First-principles data

harmonic phonons (r²SCAN, with PBEsol+U's Born charges) predicts that nickel chromate (#63) has a zero-point energy (r2SCAN) of 77.8 meV per atom, a r²SCAN maximum phonon frequency ω_max of 1006 cm⁻¹, a lowest r2SCAN vibrational frequency among modes that double the unit cell (negative for an imaginary mode) of 99 cm⁻¹, a ratio of upper to lower edge energy of the lowest-energy phonon gap with the r2SCAN meta-GGA (taken as 1 if gapless) of 1.63 and a volumetric lattice heat capacity C_V/V at 298 K from r2SCAN harmonic phonons of 2.618 MJ/(m³·K).
r2SCAN predicts that Fe3InSn2 (P6/mmm) has a mean atomic volume of 18.1 A^3/atom.
r²SCAN+U predicts that Ba3Mo2O7 (#139) (remark: the magnetic order is undecided) has a total magnetic moment per atom of 0.00 μB/atom.
r²SCAN+U predicts that Rb2NaCrF6 (Fm-3m) has a crystallographic density D_x of 4.04 g cm⁻³ and a decomposition energy ΔE_d (compound minus competing phases) of -57 meV per atom.
r2SCAN gives EuSnI4 (#13) a bulk elastic modulus of 19 GPa.
the Boltzmann equation for a metal (r²SCAN, scaled by Ziman's formula, with PBEsol's spin-orbit correction) predicts that BiTh3Te2 (#123) has a phonon-limited electrical resistivity at 77 K from the Ziman formula of 5.74 uOhm cm.
HSE06 predicts that Bi3ScO6 (R-3) has a calculated VBM–CBM gap of 3.46 eV.
HSE06 predicts that Hg2Cd3SeS4 (#119) has a calculated VBM–CBM gap of 1.04 eV.
r2SCAN gives Y3Cu2Ga3 (#63) a total magnetic moment per atom of 0.00 μB/atom.
r2SCAN predicts that MgFe6Ge6 (#191) has an enthalpy of formation of -0.06 eV atom⁻¹.
PBEsol predicts that the (131) surface of YGe2 (Cmmm) has a surface formation energy of 0.86 J/m².
r2SCAN predicts that Au4SiO4 (P42/n) has a crystallographic density D_x of 10.96 g cm⁻³, a decomposition energy ΔE_d (compound minus competing phases) of 215 meV per atom and an atomisation energy per atom of 4.15 eV atom⁻¹.
r2SCAN gives YNbNi2Sn2 (#160) a bulk elastic modulus of 113 GPa.
r²SCAN, with independent particles gives Hf2AsTe2 (#166) an imaginary refractive index k of the film at 193 nm of 1.90, a film n at 193 nm of 1.90 and an absorber thickness for OD = 3 at λ = 193 nm of 56 nm.
AMSET without the carriers' screening of phonons (r²SCAN's bands fitted to HSE06's, with spin-orbit coupling) predicts that BeZnSi2P4 (#82) (temperature: 600, bands: hse06, carriers: holes, doping: 19) has a μ_h (AMSET, 600 K) of 99 cm² V⁻¹ s⁻¹, an AMSET hole mobility along the second-best axis at 600 K of 97 cm² V⁻¹ s⁻¹, a relative contribution of polar optical phonons to hole scattering in the pure crystal at 600 K of 80 %, a hole POP scattering rate at 600 K (undoped crystal) of 27.2 per ps, a hole mobility at p = 10¹⁹ cm⁻³ and 600 K (AMSET) of 53 cm² V⁻¹ s⁻¹ and an AMSET electrical conductivity at 600 K for a hole concentration of 10¹⁹ cm⁻³ of 85 S/cm.
r²SCAN, with independent particles gives Mn8H5 (#164) an imaginary refractive index k of the film at 365 nm of 2.03 and a film n at 365 nm of 2.45.